Computed values

Task: estimate the r2SCAN result for TeMoO₆ (P4/mbm).
Answer: volume per atom 12.8 Å³ per atom

Q: What does EAM (force field) give for Ni₂Pd₃Co (Amm2)?
A: The volume per atom is 13.2 Å³ per atom.